Relaxed structures from a DFT study of CH3C(CH)OH adsorbed on Al/Ru-terminated RuAl(110)

They can include metastable forms and reference structures, such as a clean host or a free molecule. Learned potentials proposed many of the starting structures, and made any amorphous part.

A slab (Al32C3H5ORu32), relaxed in rev-vdW-DF2 with the first 32 atoms held:
73
Lattice="10.3674 0 0 -3.4558 9.7744 0 0 0 25" pbc="T T F"
Ru 0.864 1.222 6
Al 3.456 1.222 6
Ru 6.048 1.222 6
Al 8.639 1.222 6
Al 0 3.665 6
Ru 2.592 3.665 6
Al 5.184 3.665 6
Ru 7.776 3.665 6
Ru -0.864 6.109 6
Al 1.728 6.109 6
Ru 4.32 6.109 6
Al 6.912 6.109 6
Al -1.728 8.553 6
Ru 0.864 8.553 6
Al 3.456 8.553 6
Ru 6.048 8.553 6
Al 0 0 8.116
Ru 2.592 0 8.116
Al 5.184 0 8.116
Ru 7.776 0 8.116
Ru -0.864 2.444 8.116
Al 1.728 2.444 8.116
Ru 4.32 2.444 8.116
Al 6.912 2.444 8.116
Al -1.728 4.887 8.116
Ru 0.864 4.887 8.116
Al 3.456 4.887 8.116
Ru 6.048 4.887 8.116
Ru -2.592 7.331 8.116
Al 0 7.331 8.116
Ru 2.592 7.331 8.116
Al 5.184 7.331 8.116
Ru 0.868 1.217 10.21
Al 3.454 1.236 10.207
Ru 6.058 1.217 10.208
Al 8.645 1.241 10.226
Al -0.019 3.646 10.172
Ru 2.582 3.69 10.239
Al 5.176 3.653 10.191
Ru 7.762 3.683 10.216
Ru -0.85 6.103 10.215
Ru 4.314 6.095 10.249
Al 6.915 6.134 10.21
Al -1.748 8.548 10.197
Al 3.44 8.546 10.182
Ru 0.846 8.564 10.21
Ru 6.032 8.565 10.207
Al 1.734 6.124 10.258
Al 10.319 0.043 12.344
Al 1.775 2.426 12.342
Ru 4.367 2.422 12.286
Ru -0.803 2.519 12.317
Ru 6.107 4.823 12.267
Al -0.003 7.349 12.291
Al 5.221 7.291 12.341
Ru -2.584 7.372 12.306
Ru 4.294 9.709 12.282
Ru -0.892 9.759 12.287
Al 1.702 9.767 12.337
Al 6.981 2.379 12.354
Al 3.518 4.847 12.394
Al -1.724 4.936 12.353
Ru 0.847 4.861 12.394
Ru 2.607 7.341 12.439
C 1.301 6.293 13.839
O 3.457 5.191 14.346
C 2.642 6.447 14.355
H 0.53 6.772 14.477
H 2.982 4.493 14.854
C 2.943 7.213 15.614
H 2.358 8.142 15.638
H 4.009 7.474 15.672
H 2.686 6.613 16.507

A slab (Al32C3H5ORu32), relaxed in rev-vdW-DF2 with the first 32 atoms held:
73
Lattice="10.3674 0 0 -3.4558 9.7744 0 0 0 25" pbc="T T F"
Ru 0.864 1.222 6
Al 3.456 1.222 6
Ru 6.048 1.222 6
Al 8.639 1.222 6
Al 0 3.665 6
Ru 2.592 3.665 6
Al 5.184 3.665 6
Ru 7.776 3.665 6
Ru -0.864 6.109 6
Al 1.728 6.109 6
Ru 4.32 6.109 6
Al 6.912 6.109 6
Al -1.728 8.553 6
Ru 0.864 8.553 6
Al 3.456 8.553 6
Ru 6.048 8.553 6
Al 0 0 8.116
Ru 2.592 0 8.116
Al 5.184 0 8.116
Ru 7.776 0 8.116
Ru -0.864 2.444 8.116
Al 1.728 2.444 8.116
Ru 4.32 2.444 8.116
Al 6.912 2.444 8.116
Al -1.728 4.887 8.116
Ru 0.864 4.887 8.116
Al 3.456 4.887 8.116
Ru 6.048 4.887 8.116
Ru -2.592 7.331 8.116
Al 0 7.331 8.116
Ru 2.592 7.331 8.116
Al 5.184 7.331 8.116
Ru 0.872 1.22 10.219
Al 3.456 1.208 10.2
Ru 6.044 1.228 10.208
Al 8.633 1.221 10.2
Al 0.01 3.671 10.217
Ru 2.602 3.657 10.208
Al 5.192 3.671 10.229
Ru 7.787 3.667 10.214
Ru -0.873 6.119 10.224
Al 1.734 6.095 10.195
Ru 4.319 6.109 10.207
Al 6.907 6.095 10.18
Ru 0.871 8.545 10.21
Ru 6.057 8.546 10.209
Al 3.464 8.558 10.217
Al -1.727 8.555 10.266
Ru 7.77 0.036 12.304
Al 10.333 0.019 12.272
Ru 4.272 2.393 12.294
Ru 9.464 2.446 12.291
Al -1.675 4.883 12.35
Ru 0.911 4.903 12.299
Al 3.52 4.855 12.338
Ru 6.101 4.972 12.312
Al 0.028 7.33 12.28
Ru 2.585 7.296 12.294
Al 5.144 7.374 12.34
Al 1.739 9.748 12.314
Al 1.686 2.464 12.353
Al 6.853 2.486 12.35
Ru 7.732 7.315 12.425
Ru 2.544 0.007 12.479
C -1.322 8.101 13.833
H -0.567 7.438 14.329
C -1.45 9.334 14.588
H 6.752 9.429 14.778
H 0.45 9.39 14.986
C 0.747 0.017 15.282
H 0.705 1.111 15.366
O -0.381 9.693 15.406
H -2.701 9.368 16.302

A slab (Al32C3H5ORu32), relaxed in rev-vdW-DF2 with the first 32 atoms held:
73
Lattice="10.3674 0 0 -3.4558 9.7744 0 0 0 25" pbc="T T F"
Ru 0.864 1.222 6
Al 3.456 1.222 6
Ru 6.048 1.222 6
Al 8.639 1.222 6
Al 0 3.665 6
Ru 2.592 3.665 6
Al 5.184 3.665 6
Ru 7.776 3.665 6
Ru -0.864 6.109 6
Al 1.728 6.109 6
Ru 4.32 6.109 6
Al 6.912 6.109 6
Al -1.728 8.553 6
Ru 0.864 8.553 6
Al 3.456 8.553 6
Ru 6.048 8.553 6
Al 0 0 8.116
Ru 2.592 0 8.116
Al 5.184 0 8.116
Ru 7.776 0 8.116
Ru -0.864 2.444 8.116
Al 1.728 2.444 8.116
Ru 4.32 2.444 8.116
Al 6.912 2.444 8.116
Al -1.728 4.887 8.116
Ru 0.864 4.887 8.116
Al 3.456 4.887 8.116
Ru 6.048 4.887 8.116
Ru -2.592 7.331 8.116
Al 0 7.331 8.116
Ru 2.592 7.331 8.116
Al 5.184 7.331 8.116
Ru 0.858 1.22 10.21
Al 3.451 1.227 10.209
Ru 6.042 1.221 10.209
Al 8.633 1.214 10.224
Al -0.001 3.666 10.211
Ru 2.585 3.675 10.214
Al 5.187 3.66 10.209
Ru 7.778 3.662 10.216
Ru -0.857 6.113 10.217
Al 1.741 6.116 10.241
Ru 4.324 6.11 10.209
Al 6.918 6.106 10.21
Ru 0.864 8.544 10.226
Al -1.734 8.554 10.207
Al 3.46 8.561 10.183
Ru 6.048 8.551 10.204
Ru 2.546 0.019 12.294
Al 5.143 0.013 12.318
Al 10.311 0.006 12.338
Ru -0.857 2.447 12.297
Ru 4.322 2.444 12.3
Al -1.703 4.897 12.345
Al 3.512 4.874 12.304
Ru 6.076 4.869 12.297
Al 5.189 7.295 12.343
Ru 7.759 7.345 12.3
Al -0.051 7.36 12.347
Ru 4.27 9.704 12.311
Al 6.93 2.406 12.352
Al 1.728 2.467 12.351
Ru 0.91 4.9 12.366
Ru 2.601 7.332 12.409
C 1.316 6.51 13.836
H 1.208 5.333 14.095
H 2.015 8.629 14.668
C 0.931 7.115 15.029
O 1.384 8.329 15.38
H -0.313 5.519 15.745
C 0.019 6.52 16.046
H -0.866 7.166 16.166
H 0.52 6.467 17.025
